DFT results

According to HISS, oxygen vacancy in low-density amorphous InGaZnO4 (4.75 g/cm³) (simulation cell of 168 atoms, sample ID 1) (remark: a learned potential made the glass; not checked against measurements) has a long-range migration barrier from the lowest-energy site, charge state +2 of 1.67 eV.